DFT results

When CsCdRuCl6 [C2] is calculated with r2SCAN+rVV10, the cell volume per atom is 31.1 Å3/atom.
We ran r2SCAN meta-GGA on CrCuGa$_{2}$ [P4/mmm, tetragonal] and found that its cell volume per atom is 13.8 Å3/atom.